First-principles data

pristine Mo(110) compared to a-SiO2 with a surface OH density of 4.1 per nm², initial uptake of tricarbonyl(trimethylenemethane)ruthenium after the inhibitor 3-hexyne (100 Pa; a layer with a one-molecule gap in each cell wherever it stays), precursor supplied at 10 Pa; transition-state theory on rev-vdW-DF2//r2SCAN+rVV10 (no better than guessing on published processes) (remark: this method missed its lab check on sticking probabilities; first steps on ideal surfaces, not a film's selectivity; one patch of a glass that a learned potential made; the limits are for a further step that takes 1 s or no time; the reference surface relaxed to a lower form; the slab has a lower form; this approach missed its lab check on selectivity; uptake on Mo(110) is rough); lower limit of log10 r_uptake(Mo(110)) − log10 r_uptake(SiO2) at 150 °C: 4.7; lower limit of log10 r_uptake(Mo(110)) − log10 r_uptake(SiO2) at 250 °C: 3.3; lower limit of log10 r_uptake(Mo(110)) − log10 r_uptake(SiO2) at 350 °C: 2.6; upper limit of the common logarithm of the uptake rate on Mo(110) divided by that on SiO2, 150 °C: 8.7; upper limit of the common logarithm of the uptake rate on Mo(110) divided by that on SiO2, 250 °C: 5.7; upper limit of the common logarithm of the uptake rate on Mo(110) divided by that on SiO2, 350 °C: 6.6